Ca2 Cu2 Ga1 in C2/c by HSE06 -> theoretical band-gap energy 0.00 eV
Ga3 Hf2 W1 in R$\bar{3}$m by r2SCAN -> DOS within ~0.4 eV of E$_F$ 0.467 states/eV per atom, G$_H$ 94.43 GPa, Hill Young's modulus E$_H$ 236.5 GPa, C$_{11}$ 263.2 GPa, C$_{12}$ 93.41 GPa, C$_{13}$ 107.5 GPa
Fe2 Mn1 Ni2 Pd1, (110) surface slab, about 7 Å thick by HSE06 -> net magnetic moment μ 2.06 μ_B/atom
Sc1 Zr4 in C2/m, neutral interstitial H atom, 30-atom cell by r²SCAN+SOC -> DOS within ~0.4 eV of E$_F$ 1.336 states/eV per atom